Computed values

| Formula | Symmetry | Case | Theory | Remark | Result |
|---|---|---|---|---|---|
| Mn1 Mo1 O6 Sc2 | R3 | - | OFR2 | - | density of states within about 0.4 eV of the Fermi level 0.659 states/eV per atom; spin polarisation near the Fermi level -3.39 %; largest spin moment on one atom 4.199 μB |
| Ag8 Sc1 | I4/mmm | neutral vacant silver site (Va_Ag) (next to 11 Ag and 1 Sc), Ag-rich limit, 27-atom supercell | r2SCAN+SOC | doubtful: it includes the strain energy of another functional's geometry | formation energy 0.76 eV |
| NbAu2 | Cmcm | - | DFT (r2SCAN) | - | computed band gap 0.00 eV |
| Al3 Cu4 (11-20) | R3m | d_slab = 6.8 Å | BLYP | - | density of states within about 0.2 eV of the Fermi level 0.304 states/eV per atom |
| Mg1 O4 Sn1 Zn2 (010) | Cm | d_slab = 6.7 Å | DFT (PBEsol) | - | electron affinity 2.53 eV |
| Cu1 In5 (100) | I4/mcm | d_slab = 10.4 Å | r2SCAN+SOC | doubtful: it includes the strain energy of another functional's geometry | surface energy 0.53 J/m² |
| PtAuAl4 | P4/mmm | Pb substituting for Al, 1 in 16 | DFT (r2SCAN) | - | lattice constant a 4.235 Å; lattice constant c 6.066 Å; mean distance from the doped site to its 10 nearest neighbours 2.938 Å; change in volume per atom 2.966 % |
| YNi2CuGa4 | R-3m | (10-10) surface, 5.8 Å film | DFT (r2SCAN) | doubtful: the cells may differ in a second way, such as a distortion that only some of them made, so their differences needn't come from the stated change | work function 4.13 eV |
| Pt3 Rb2 Se4 | Fmmm | barium atom occupying a rubidium lattice site (Ba_Rb), substituted fraction x = 1/8 | WC | doubtful: it includes the strain energy of another functional's geometry | substitution energy -0.41 eV |
| Au1 Sn4 (110) | I41/a | d_slab = 6.6 Å | DFT-LDA | - | computed band gap 0.00 eV |
| Ag2 Pd5 Zr1 (100) | I4/mmm | d_slab = 6.0 Å | hybrid DFT (HSE06) | - | density of states within about 0.2 eV of the Fermi level 0.326 states/eV per atom |
| SrRu2O6 | P-31m | C substituting for O, 16.7% C | DFT-LDA | doubtful | net spin moment of the cell 0.001 μB; largest spin moment on one atom 0.000 μB |